DFT results

CsRbKCrF6 [F-43m, #216] by MACE-MPA-0 (machine-learned potential) (remark: doubtful: the cell and its end members may not have kept one structure) -> E_mix (ref. Cs2KCrF6 and Rb2KCrF6, both Fm-3m) 1.990 meV/atom